crystal  system  theory  remark  result
dimerized Si(100)-(2×1) with one terminal Si-H bond per dimer atom  etch step (*Si)2(*SiH)SiF + HF(g) → (*Si)(*SiH)SiF2 + *SiH (HF breaking the Si-Si back bond; biaxially strained by -2%), in-plane cell area of 1.14 nm²  r²SCAN+rVV10  this method missed its lab check on barriers  barrier height ΔE‡ above the adsorbed pre-reaction complex 1.59 eV; barrier height relative to the separated reactants 1.20 eV; reverse activation energy 1.99 eV
clean Si(001)-(2×1) surface, ε$_{xx}$ = ε$_{yy}$ = +3.0%  reaction C (adatom) + Si (top layer) → C (top layer) + Si (adatom) (an adatom's exchange into the top layer), surface supercell of 2.51 nm²  HSE06-D3(BJ)//r²SCAN+rVV10  not checked against measurements; a bare dimer is flat rather than buckled in some state; on this stretched face a flat dimer may be lower  energy barrier 0.95 eV; reverse activation energy 1.30 eV
amorphous-phase SiO$_2$  reaction Si-O + HBr → Si-Br + H-O of one molecule with one Si-O bond, reaction at the bond whose TS lies lowest of those examined  r²SCAN+rVV10  barely checked against measurements; a learned potential made the glass; probably about 0.2 eV too low, to judge by coupled cluster on molecules  reaction barrier measured from the molecule's most stable state beside the bond 0.90 eV
Si0.5Ge0.5(100)-(2×1), with one H on each dimer atom  etch step (*Ge)GeF3 + HF(g) → *GeH + GeF4(g) (HF breaking the last Ge-Ge back bond; once the site has reacted with 2 HF), 1.22 nm² cell  ωB97M-V//r²SCAN+rVV10  r2SCAN+rVV10 missed its lab check on barriers; a lower path may exist; one random arrangement of the alloy  barrier height measured from the adsorbed state 2.42 eV; TS energy relative to separated reactants 2.02 eV; energy barrier of the back reaction from the adsorbed products 1.94 eV
non-crystalline Al$_2$O$_3$ with 7.2 surface OH groups per square nanometer  reaction Hf(MeCp)2Me2 → Hf(MeCp)2Me* + Me* (Hf(MeCp)2Me2 = dimethylbis(methylcyclopentadienyl)hafnium), supercell area of 2.22 nm²  optB88-vdW//r²SCAN+rVV10  r2SCAN+rVV10 missed its lab check on barriers; a lower path may exist; includes a surface proton's move; one patch of a glass that a learned potential made; the slab has a lower form  barrier height measured from the adsorbed state 1.07 eV
amorphous HfO2 with 6.7 OH per nm²  reaction [C5H7O2]* + Ru(EtCp)2 → EtCp* + [C5H7O2]Ru(EtCp)* (Ru(EtCp)2 = bis(ethylcyclopentadienyl)ruthenium) at a full inhibitor layer of acetylacetone (enol) (bound by Hacac + OH* → C5H7O2* + H2O; 3.3 per nm²), less one molecule per cell,, 1.19 nm² cell  HSE06-D3(BJ)//r²SCAN+rVV10  not checked against measurements; crowded by its periodic images; from a constrained structure, not a true saddle; one patch of a glass that a learned potential made  barrier height measured from the adsorbed state 5.39 eV
Ge(100)(2×1)-Cl, one Cl atop each dimer atom  etch step (*Ge)2GeCl2 + HCl(g) → (*Ge)GeCl3 + *GeH (HCl breaking the Ge-Ge back bond; once the site has reacted with 1 Cl2), cell area 1.28 nm²  r²SCAN+rVV10  this method missed its lab check on barriers; a lower path may exist; includes the strain of a crowded layer  barrier height measured from the adsorbed state 1.05 eV; TS energy relative to separated reactants 0.90 eV; reverse activation energy 1.48 eV; max_(i<j) (E$_j$ − E$_i$) along the reaction path 1.05 eV
bare W(110)  reaction SiMe3Cl → SiMe3* + Cl* (SiMe3Cl = chlorotrimethylsilane), 1.13 nm² cell  rev-vdW-DF2//r²SCAN+rVV10  r2SCAN+rVV10 missed its lab check on barriers  barrier height measured from the adsorbed state 0.48 eV; TS energy relative to separated reactants -0.18 eV
β-phase Ga$_2$O$_3$(010) surface after hydroxylation, with areal densities of 5.8 nm⁻² for terminal OH and 5.8 nm⁻² for bridging OH  reaction O-H* + HfCl4 → O-HfCl3* + HCl (first ligand exchange), surface supercell of 1.37 nm²  ωB97M-V//r²SCAN+rVV10  r2SCAN+rVV10 missed its lab check on barriers; a higher saddle may lie on the way  ΔE‡ (from the adsorbed state) 1.64 eV; transition state energy with respect to the isolated reactants -1.03 eV; reverse barrier height with respect to the products in their adsorbed state 0.03 eV; overall reaction barrier, maximum energy rise from any state to a subsequent state, including product desorption 1.77 eV
β-Si$_3$N$_4$(10$\bar{1}$0) slab capped with 4.5 NH$_2$/nm² and 4.5 NH/nm²  etch step (*N)3Si(NH2) + HF(g) → (*N)3SiF + NH3(g) (HF replacing NH2), in-plane cell area of 1.32 nm²  rev-vdW-DF2//r²SCAN+rVV10  r2SCAN+rVV10 missed its lab check on barriers; a higher saddle may lie on the way; the saddle covers only a later part of the step  barrier height ΔE‡ above the adsorbed pre-reaction complex 1.07 eV; barrier height relative to the separated reactants 0.22 eV
InP(001)-(2×2), H-covered  reaction Ga(CH3)3(g) + H* → Ga(CH3)2* + CH4(g) (exchange with a surface group; the molecule's C atom bonds to the surface group's H atom, and the rest of the molecule stays on the surface) at a surface P atom, 1 H/dimer, cell area 1.39 nm²  HSE06-D3(BJ)//r²SCAN+rVV10  not checked against measurements  ΔE‡ (from the adsorbed state) 1.01 eV; transition state energy with respect to the isolated reactants -0.10 eV; reverse barrier height with respect to the products in their adsorbed state 1.30 eV
bare (0001) face of ruthenium  reaction AlMe3 → C3H8Al* + H* (by C-H scission; AlMe3 = trimethylaluminium), supercell area of 1.01 nm²  RPBE//r²SCAN+rVV10  r2SCAN+rVV10 missed its lab check on barriers; a lower path may exist  barrier height measured from the adsorbed state 0.66 eV; TS energy relative to separated reactants 0.37 eV